formula; theory; remark; result
Ti(0001) on CdF2(110) (fluorite structure); r2SCAN+rVV10; this method failed its lab check; "ideal work of separation 3.56 J m⁻²; W_adh (upper limit 2 × metal surface energy) 3.56 J m⁻²; wetting angle 61 degrees"
R-3m Sb(01-15) on Cc Ga2Se3(010); r2SCAN+rVV10; this method failed a lab check: work of separation; ideal work of separation 0.32 J m⁻²
SiGe (110) contacted by Ti₃Pt₅; r2SCAN meta-GGA; -; interfacial energy σ 0.39 J m⁻²
HfO₂ with a crystalline Sc overlayer; r2SCAN with HSE06 band edges; "a learned potential made the glass; doubtful"; Schottky barrier to the valence band 4.547 eV
trigonal Te (101̄0)/PuBr3-type DyCl₃ (001) junction; r2SCAN+rVV10 with HSE06 band edges; 4f levels left out; "ΔEv (Te relative to DyCl₃) 3.90 eV; ΔEc (Te relative to DyCl₃) -0.48 eV"
cubic V₃Ge (111) on top of body-centered tetragonal Pa (110); r2SCAN+rVV10; -; "ideal work of separation 3.67 J m⁻²; closest atomic contact across the interface 2.69 Å; work function difference (V₃Ge minus Pa) 0.21 eV"
TiN (001) on a Ni₂Si (210) (Co2Si type) substrate; r2SCAN+rVV10; -; "ideal work of separation 2.03 J m⁻²; W_adh (upper limit 2 × metal surface energy) 2.03 J m⁻²; interfacial distance 1.93 Å"
Al₂O₃ with a crystalline TaC overlayer, interfacial oxygen 4.5 nm⁻²; r2SCAN meta-GGA; a learned potential made the glass; work function of the separated electrode 6.767 eV